Calculated properties

Bi6NiRh [C2/m] by r²SCAN+rVV10 -> ρλ along the worst axis 37.3 ×10⁻¹⁶ Ω m²
Sc2Sn [P63/mmc] by DFT-r2SCAN -> mean atomic volume 23 A^3/atom
Ga5InMg7 [Imm2] by DFT-r2SCAN -> DOS(EF) 0.36 per eV per atom
Br6CdIn2Sn [P4mm] by r²SCAN+rVV10 -> ab-plane effective electron mass 0.23 mₑ, electron effective mass along the c axis 1.5 mₑ
TaV5Sn2 [P-4m2], 119Sn Mössbauer spectrum by DFT-r2SCAN -> Sn isomer shift δ (vs. CaSnO3 or SnO2) 1.41 mm/s
Sr2Cu5Si3 [Ibam] by DFT-r2SCAN -> formation enthalpy -0.3 eV atom⁻¹
Cl [Cmce] by r²SCAN+rVV10 -> mh* along b 2.2 mₑ, a-axis hole effective mass 4.6 mₑ, hole effective mass along the c axis 4.8 mₑ
F2K2Mn2O7P2 [Pbcn] by r²SCAN+U -> Néel temperature TN 4.6 K, MFA critical temperature Tc 7.9 K, Curie–Weiss temperature 0.17 K, energy width of the spin-wave spectrum 1.2 meV, maximum magnon propagation speed 0.17 km s⁻¹, min. magnon speed 0.05 km s⁻¹